According to r2SCAN, the Hf-Be compound HfBe5 (P6/mmm, No. 191) has a minimum over directions of the r2SCAN phonon-limited resistivity ρ at 300 K of 26.64 μΩ·cm. According to r2SCAN, LaYCF (P-3m1, No. 164) has a minimum over directions of the r2SCAN phonon-limited resistivity ρ at 300 K of 151.09 μΩ·cm, a maximum-to-minimum directional resistivity ratio from the r²SCAN functional of 3.98, a r2SCAN electron-phonon resistivity at 77 K in the Ziman approximation of 29.89 μΩ·cm, a phonon-limited temperature coefficient of resistivity α (r2SCAN, 300 K) of 0.383 % per K, an electron transport lifetime τtr at 300 K (Drude model, r2SCAN) of 9.5 fs and a Drude plasma frequency calculated with r2SCAN of 1.60 eV. According to r2SCAN, YThP2 (I41/amd) has a minimum over directions of the r2SCAN phonon-limited resistivity ρ at 300 K of 13.78 μΩ·cm, a maximum-to-minimum directional resistivity ratio from the r²SCAN functional of 1.02, a r2SCAN electron-phonon resistivity at 77 K in the Ziman approximation of 1.86 μΩ·cm, a phonon-limited temperature coefficient of resistivity α (r2SCAN, 300 K) of 0.38 % per K, an electron transport lifetime τtr at 300 K (Drude model, r2SCAN) of 15.4 fs and a Drude plasma frequency calculated with r2SCAN of 4.77 eV. According to r2SCAN, ZrNbB4 (P6/mmm) has a minimum over directions of the r2SCAN phonon-limited resistivity ρ at 300 K of 6.12 μΩ·cm, a maximum-to-minimum directional resistivity ratio from the r²SCAN functional of 1.26, a ρph(77 K) from Ziman's resistivity formula of 0.40 μΩ·cm, a phonon-limited temperature coefficient of resistivity α (r2SCAN, 300 K) of 0.49 % per K, an electron transport lifetime τtr at 300 K (Drude model, r2SCAN) of 15.1 fs and a Drude plasma frequency calculated with r2SCAN of 7.01 eV. At the r2SCAN level, SrRh2BP (I4mm) shows a minimum over directions of the r2SCAN phonon-limited resistivity ρ at 300 K of 22.28 μΩ·cm, a maximum-to-minimum directional resistivity ratio from the r²SCAN functional of 1.31, a r2SCAN electron-phonon resistivity at 77 K in the Ziman approximation of 3.28 μΩ·cm, a phonon-limited TCR at 300 K of 0.40 % per K, an electron transport lifetime τtr at 300 K (Drude model, r2SCAN) of 17.2 fs and a Drude plasma frequency calculated with r2SCAN of 3.28 eV. According to r2SCAN, the Y-Hg compound YHg (Pm-3m, No. 221) has a minimum over directions of the r2SCAN phonon-limited resistivity ρ at 300 K of 31.93 μΩ·cm. According to r2SCAN, the actinium titanium silicide AcTiSi3 (P63/mmc, No. 194) has a minimum over directions of the r2SCAN phonon-limited resistivity ρ at 300 K of 26.12 μΩ·cm, a maximum-to-minimum directional resistivity ratio from the r²SCAN functional of 1.16, a r2SCAN electron-phonon resistivity at 77 K in the Ziman approximation of 2.35 μΩ·cm, a phonon-limited temperature coefficient of resistivity α (r2SCAN, 300 K) of 0.41 % per K, an electron transport lifetime τtr at 300 K (Drude model, r2SCAN) of 20.7 fs and a Drude plasma frequency calculated with r2SCAN of 2.94 eV. According to r2SCAN, CaSiH (Cmcm, No. 63) has a minimum over directions of the r2SCAN phonon-limited resistivity ρ at 300 K of 16.31 μΩ·cm, a maximum-to-minimum directional resistivity ratio from the r²SCAN functional of 3.64, a r2SCAN electron-phonon resistivity at 77 K in the Ziman approximation of 4.62 μΩ·cm, a phonon-limited temperature coefficient of resistivity α (r2SCAN, 300 K) of 0.387 % per K, an electron transport lifetime τtr at 300 K (Drude model, r2SCAN) of 8.9 fs and a Drude plasma frequency calculated with r2SCAN of 4.21 eV.